Calculated properties

Formula, Space group, Case, Functional, Remark, Result
N2O adsorbed on Rh(111) precovered with 2.5 Me-amd per nm², -, "1.57 nm² cell, Me-amd: N,N'-dimethylacetamidinate", optB88-vdW//rev-vdW-DF2, the same calculation in rev-vdW-DF2 missed its lab check on clean surfaces, adsorption energy (negative values indicate binding) -0.99 eV
tetragonal Al3Hf, "I4/mmm, No. 139", "(V_Al–C_i) defect complex, vacancy on the 4d Al site, in a hole beside the vacant site, D022 structure", RPBE, not checked against measurements, "defect formation energy relative to the lowest-energy C site at the Al-rich limit where a native defect becomes spontaneous 2.21 eV; defect formation energy relative to the lowest-energy C site at the Hf-rich limit where a native defect becomes spontaneous 1.49 eV; formation energy relative to the most stable C site, at the midpoint of the chemical potential range 1.85 eV"
single Pd adatom on uncoated AlN(10-10), -, -, transition-state theory on r2SCAN+rVV10, this method missed its lab check on barriers; a lower route may have been missed, single-path hopping rate in the most favourable direction at 25 °C 14000 s⁻¹; single-path hopping rate in the most favourable direction at 100 °C 610000 s⁻¹; single-path hopping rate in the most favourable direction at 250 °C 4.7e+07 s⁻¹; single-path hopping rate in the most favourable direction at 400 °C 5.1e+08 s⁻¹
"O3 on β-Si3N4(0001) (6.0 Si-H/nm², 6.0 NH/nm²)", -, "coverage 0.67 per nm², reacted: split into OH (with H from the surface, on Si), O (on Si) and O (on N), 2 O-O bonds opened", rev-vdW-DF2//r2SCAN+rVV10, not checked against measurements; other products may be lower, "reactive chemisorption energy, gas-phase reference (negative = exothermic) -4.13 eV"
α-cristobalite SiO2(101) with 4.9 single silanols per nm², -, "surface O atom (bonded to H and Si, and to Hf of the adsorbate; level with the adsorbate-free surface's top heavy atom) beside the adsorbed product of the step O-Hf(NEtMe)3* + AcOH → O-Hf(NEtMe)2(OAc)* + HNEtMe (earlier: Hf(NEtMe)4 binds at O-H and loses NEtMe as HNEtMe), coverage 0.61 per nm²", PBEsol ΔSCF on r2SCAN+rVV10 geometries, "its lab check passed, but had no case like this; the product may have lower forms", "E_B(O 1s) (adsorbate-free surface E_vac = 0, calibrated to one experimental line) 538.73 eV; binding energy offset of the oxygen 1s photoemission peak from the substrate's own peak 0.78 eV"
a-InGaZnO (In:Ga:Zn = 2:3:1), -, "O atom (neighbours Zn at 1.91 Å (which has 3 O), In at 2.09 Å (5 O), In at 2.10 Å (6 O); 3.07 Å from the defect) at an O vacancy with one H 3.0 Å away (charge -1; as H on metal; the missing O was bonded to 2 Ga and 1 Zn; the metals nearest to the vacant site are Zn at 1.8 Å, In at 2.0 Å, In at 2.5 Å, Ga at 3.3 Å and Ga at 3.5 Å)", LAK on r2SCAN geometries, "such values missed their lab check; a learned potential made the glass; metals trap two of the electrons, and in HSE06 such forms are almost never as stable as charge +1; includes a lasting rearrangement of the glass", NQCC C_Q for ¹⁷O 4.09 MHz; asymmetry parameter η of the electric field gradient tensor 0.73
InGaZnO4 in the amorphous state, -, "Ga atom (bonded to 4 O; 3.99 Å from the defect) at interstitial H (charge -1; as H on metal; nearest metals In at 1.8 Å, In at 2.2 Å, Zn at 2.4 Å, Ga at 3.1 Å and Ga at 3.3 Å)", LAK on r2SCAN geometries, such values missed their lab check; a learned potential made the glass; usually not the lowest form at this charge; includes a lasting rearrangement of the glass, nuclear quadrupole coupling constant C_Q of ⁷¹Ga -17.8 MHz
(-111)-oriented monoclinic ZrO2 after surface hydroxylation (4.5 × 10¹⁴ OH/cm² in bridging sites), -, "surface Zr atom (bonded to 6 O, and to Cl of the adsorbate; 1.5 Å below the adsorbate-free surface's top heavy atom) beside intact adsorbed AlMe2Cl, at a coverage of 0.75/nm²", r2SCAN+rVV10, "partly dissociated, with a bond stretched by over 18%; a bond of the surface opens", Zr-O bond length (min) 2.06 angstrom; length of the longest zirconium–oxygen bond 2.31 angstrom; r(Zr_surf–Cl_ads) 2.74 angstrom
interstitial C close to the interfaces between SiO2 and both polar basal faces of 4H-SiC (model 3), -, "4.9 Å into a-SiO2 from interface 1 (Si-face 4H-SiC(0001)/SiO2), coordinated by 1 O and 1 Si in charge state +2, by 1 O and 2 Si in charge state -1", r2SCAN meta-GGA, one site in one model; shallow levels aren't counted; includes a wider rearrangement of the stack, "favoured charge state with the Fermi energy at the 4H-SiC VBM 0.00 e; q(E_F = E_C), 4H-SiC -1 e"
cubic diamond (carbon), -, "W_C, off-centre W configuration with q = +2, phonon–electron scattering omitted", PBEsol (partly with r2SCAN force constants) + T-matrix and Boltzmann transport, "the same calculation in r2SCAN missed its lab check on dopants that give free carriers; rough, as it's largely extrapolated to long waves; from a small supercell, whose images affect the defect strongly", phonon thermal conductivity at 300 K and a defect density of 1 × 10²¹ cm⁻³ 72.6 W/m·K
Be-Ge co-doped wurtzite GaN with 8.33% Be and 8.33% Ge on the cation sites, -, "zero pressure, single Ga40Be4Ge4N48 SQS realization, uniform (no nucleation or domain walls) switching through the layered hexagonal structure", DFT (PBEsol), the same calculation in r2SCAN+rVV10 missed its lab check; real films switch at far lower fields, forward intrinsic coercive field (maximum-slope estimate from the switching path) 34.6 MV/cm; intrinsic E_c from the steepest slope of the path (backward) 34.3 MV/cm
hexagonal Os (osmium), "P63/mmc, No. 194", [10-10] tensile deformation with full transverse and shear relaxation, RPBE, not checked against measurements; in r2SCAN an instability sets in before the peak, critical engineering strain ε_c at peak tensile stress 16.2 %
amorphous gallium zinc oxide with an atomic Ga:Zn ratio of 2:1, -, "H atom (neighbours Ga at 1.56 Å (which has 3 O), Zn at 2.24 Å (3 O); nearest O at 2.64 and 2.70 Å) at an O vacancy holding one H (charge +1; as H on metal; the missing O was bonded to 2 Ga and 1 Zn; nearest metals Ga at 1.8 Å, Zn at 2.1 Å, Ga at 2.7 Å, Ga at 3.6 Å and Ga at 3.6 Å)", HSE06 on r2SCAN geometries, "such values missed their lab check, which had only other elements; a learned potential made the glass", C_Q(²H) 0.074 MHz; asymmetry parameter η of the electric field gradient tensor 0.16
the gas-phase protolysis WCl5I + HI → WCl4I2 + HCl, -, -, transition-state theory with Eckart tunneling on ωB97M-V//ωB97X-D3(BJ), this method missed its lab check on rates, "log10 k at 100 °C (high-pressure limit, k in cm³ molecule⁻¹ s⁻¹) -29.5; log10 k at 200 °C (high-pressure limit, k in cm³ molecule⁻¹ s⁻¹) -26.1; log10 k at 300 °C (high-pressure limit, k in cm³ molecule⁻¹ s⁻¹) -23.8; log10 k at 400 °C (high-pressure limit, k in cm³ molecule⁻¹ s⁻¹) -22.2"
amorphous indium zinc oxide with an atomic In:Zn ratio of 5:1, -, "O atom (bonded to 3 In and 1 Zn; 3.84 Å from the defect) at interstitial H (charge -1; as a hydroxyl; nearest metals In at 2.6 Å, In at 2.7 Å, In at 2.7 Å, In at 3.0 Å and In at 3.1 Å)", LAK on r2SCAN geometries, "such values missed their lab check; a learned potential made the glass; it may ionize in a larger cell; metals trap two of the electrons, and in HSE06 such forms are almost never as stable as charge +1; includes a lasting rearrangement of the glass", NQCC C_Q for ¹⁷O -2.32 MHz
HfZrO4 (hafnium zirconate), "Pc, No. 7", "Y_Hf, polar orthorhombic phase, Hf and Zr in alternate (001) planes, charge +1, spin 1, about C1 symmetry, nucleus: O with 2 Hf at 2.06 to 2.12 Å and 1 Zr at 2.19 Å, 2.72 Å from the atom with the most spin", PBEsol on HSE06 geometries, "a lower, rearranged state exists; the defect's images may have set the spin's place", ¹⁷O isotropic hyperfine coupling constant -2.15 MHz; anisotropic part b of the ¹⁷O hyperfine interaction (A∥ = a_iso + 2b) -5.19 MHz; ¹⁷O quadrupolar coupling constant C_Q 0.80 MHz; Voronoi atomic spin population ρ 0.067 electrons
4H-carborundum, -, "(V_C–S_C) defect complex, 4H phase, S = 1/2 center at the C h site and C k site, net charge +1 e, local symmetry close to Cs", PBEsol on HSE06 geometries, -, N↑ − N↓ summed over all C atoms 0.37 electrons; N↑ − N↓ summed over all S atoms 0.00 electrons; N↑ − N↓ summed over all Si atoms 0.62 electrons
CH3O adsorbed on Ir(111) precovered with 1.9 (EtCp) per nm², -, 1.61 nm² cell, rev-vdW-DF2, this method missed its lab check on clean surfaces; the clean surface's cell may differ in width, weakening of adsorption relative to the clean surface (positive if weaker) 0.00 eV
alpha-quartz GeO2, P3121, "interstitial Ni, in the lowest form on its migration path", DFT (PBEsol), a rival form or path lies close; the supercell may bias an open shell's anisotropy; not checked against measurements, "lowest principal value of the elastic dipole tensor for q = +2, E_F = E_VBM (positive = expansive) -0.7 eV; median eigenvalue of P_ij for q = +2 and E_F = E_v (positive = lattice expansion) 0.5 eV; highest principal component of the elastic dipole tensor, P_max (charge state +2, Fermi level at the valence band maximum, positive for expansion of the host) 3.4 eV"
aqueous oxidation of the Ge-H bond of Ge(GeH3)3-H (a cluster model of germanium) by H2O2 with F⁻, -, one-step oxidation by 1 molar preassociated etchant with 3 added explicit waters, r2SCAN-D4/SMD//B3LYP-D4, this method missed its lab check, "relative Gibbs energy of the pre-reactive complex (25 °C, separated reactants as zero) 19.0 kJ/mol; activation Gibbs energy ΔG‡ with respect to separated reactants, Ge–O and H–O bonds forming, Ge–H and O–O bonds breaking, H transfer, 25 °C 87.6 kJ/mol; ΔG(separated reactants → product complex) at 25 °C -328.5 kJ/mol"
MgZn3Se4, P-43m, "Fe on Zn's site, an ordered alloy", r2SCAN meta-GGA, -, minimum Fe–Se interatomic distance in charge state +1 2.42 angstrom; off-center displacement of Fe (charge state +1) 0.01 angstrom; minimum Fe–Se interatomic distance in charge state 0 2.47 angstrom; off-center displacement of Fe (charge state 0) 0.01 angstrom
anatase titania, -, "Cr_Ti, charge -1, spin 3/2, about D2d symmetry, nucleus: O with 2 Ti at 1.87 to 1.95 Å and 1 Cr at 1.97 Å, 1.97 Å from the atom with the most spin, mean of 4 alike", DD-PBE0 on HSE06 geometries, -, ¹⁷O isotropic hyperfine coupling constant 1.71 MHz; anisotropic part b of the ¹⁷O hyperfine interaction (A∥ = a_iso + 2b) 0.91 MHz; ¹⁷O quadrupolar coupling constant C_Q -1.69 MHz; Voronoi atomic spin population ρ 0.021 electrons
H3PO4-facilitated rupture of the Si–N linkage SiF2-NH by H2O in a cyclic SiF2NH(SiH2NH) cluster model of silicon nitride under aqueous conditions, -, "3 extra explicit H2O, [etchant] = 1 M, associative alternative to the lowest pathway found", LC-ωPBE-D3(BJ)/SMD//B3LYP-D4, this method missed its lab check; ωB97M-V's Si-N barriers are far below those from measured etch rates, "effective activation Gibbs energy at 25 °C (maximum rise above the lowest preceding minimum, reactants included) 87.1 kJ/mol"
the second transition state in the aqueous cleavage of the Si-Si bond of Si(SiH3)(OH)2-SiH3 (a cluster model of silicon) by F⁻, -, "1 further explicit water, etchant at 1 mol/L, associative path; at this point: Si-Si breaks", B3LYP-D4/C-PCM, -, Si-Si bond distance (bond to the leaving group) 3.625 angstrom; imaginary-mode frequency ν_i (magnitude) 41 cm^-1